DFT results

Formula  Symmetry  Method  Result
C$_{11}$H$_{14}$BrNO$_{3}$S  P$\bar{1}$  r²SCAN+rVV10  hole eff. mass (9° from [01$\bar{1}$]) 2.7 m0; hole eff. mass (20° from [111]) 12 m0; hole eff. mass (31° from [1$\bar{1}$0]) 22 m0
NpIn$_{3}$F$_{7}$  Cm  r²SCAN  hole mass along the b-axis 1.9 m0; hole eff. mass (11° from [10$\bar{1}$]) 2.0 m0; hole eff. mass (12° from [101]) 5.0 m0
ordered LiHf$_{0.5}$Ti$_{0.5}$IrSn  P$\bar{4}$m2  r²SCAN  ab-plane hole mass 0.63 m0; effective hole mass along the crystallographic c axis 1.3 m0
Ce(AsO4)F  Pnma  r²SCAN  a-axis hole effective mass 2.3 m0; effective hole mass along the crystallographic c axis 4.3 m0; hole mass along the b-axis 4.4 m0